FeCo$_3$ (P4/mmm, no. 123), (100)-plane biaxial strain: +2%, cell clamped out of plane
functional: PET-OMat-S (machine-learned potential)
strain energy per atom: 11.09 meV per atom
average of the two in-plane principal stresses (tension taken as positive): 7.707 GPa

Hf$_2$TiS$_3$Se$_3$ (P3m1, no. 156), biaxial ε$_∥$ = -2.4%, (0001) plane
functional: PET-OMAD-S+D3(BJ) (machine-learned potential)
strain energy per atom: 10.35 meV per atom
average of the two in-plane principal stresses (tension taken as positive): -3.526 GPa

Ni4Si3Ge (Pm), -2.25% biaxial strain in the (010) plane
functional: GFN1-xTB (tight binding)
remark: doubtful: it relaxed to a cell whose proportions differ from the given one's by over 8%
strain energy per atom: 5.242 meV per atom
average of the two in-plane principal stresses (tension taken as positive): -2.503 GPa

ordered Ge$_{0.5}$Sn$_{2.5}$N$_4$ (F$\bar{4}$3m, no. 216), [001] axis strained uniaxially by +1.5%
functional: DFT-PBEsol
strain energy per atom: 1.709 meV per atom
uniaxial stress (tension positive): 3.019 GPa

Hf$_3$TiCN$_3$ (P4mm, no. 99), biaxial ε$_∥$ = +2%, (110) plane
functional: MACE-MPA-0 (machine-learned potential)
strain energy per atom: 15.53 meV per atom
average of the two in-plane principal stresses (tension taken as positive): 10.39 GPa

hexagonal potassium carbonate, +3% [0001] uniaxial strain, lateral dimensions fixed
functional: SevenNet-0+D3(BJ) (machine-learned potential)
strain energy per atom: 1.287 meV per atom
uniaxial stress (tension positive): 0.820 GPa

CoNi$_2$Si$_6$ (Immm, no. 71), biaxial ε$_∥$ = -1.5%, (001) plane
functional: MACE-MPA-0 (machine-learned potential)
strain energy per atom: 5.675 meV per atom
average of the two in-plane principal stresses (tension taken as positive): -4.727 GPa

inverse perovskite La$_3$InN, biaxial ε$_∥$ = -2%, (001) plane
functional: MACE-MPA-0 (machine-learned potential)
strain energy per atom: 8.098 meV per atom
average of the two in-plane principal stresses (tension taken as positive): -2.510 GPa

MoTe$_2$ (molybdenum ditelluride), ultrathin sheet, +3% in-plane biaxial strain
functional: MACE-MPA-0 (machine-learned potential)
strain energy per atom: 17.09 meV per atom
mean normal membrane stress (tension positive): 2.297 N/m

SiO2 (P6222), -1% biaxial strain in the (0001) plane
functional: DFT-PBEsol
strain energy per atom: 1.256 meV per atom
average of the two in-plane principal stresses (tension taken as positive): -1.406 GPa

V$_2$Nb$_3$Ta$_2$C$_7$ (R3m, no. 160), [0001] axis strained uniaxially by -1%
functional: PET-OMat-S (machine-learned potential)
strain energy per atom: 1.336 meV per atom
uniaxial stress (tension positive): -3.914 GPa

27R-silicon carbide (R3m, no. 160), biaxial ε$_∥$ = -1.2%, (0001) plane
functional: MACE-MPA-0 (machine-learned potential)
strain energy per atom: 5.523 meV per atom
average of the two in-plane principal stresses (tension taken as positive): -7.086 GPa